We ran r2SCAN on Na2Ba6Nb2O9(PO4)2 (P-3m1) and found that its energy of the self-trapped electron level below the conduction band edge is 1.46 eV, its self-trapping energy of the electron polaron is 0.43 eV and its energy level below the CBM of an electron self-trapped on Nb is 1.46 eV.